Simulation summary

LiAlS2 [R3m, No. 160], (11-20)-oriented surface, 5.7 Å thick film / PBE / electron affinity (EA): 4.06 eV
NiAs-type VP [P6_3/mmc, No. 194], (10-10)-oriented surface, 5.4 Å thick film / MS2 / E_vac − EF: 4.93 eV
SnGe2SeTe2 [P3m1, No. 156], Ga atom occupying a Ge lattice site (3-fold site), 1/8 substitution / PBE / substitution energy E_sub: -0.11 eV
LaYAl2O6 [R32, No. 155] / revPBE (remark: doubtful) / reciprocal of the direction-averaged inverse hole effective mass: 1.012 m_0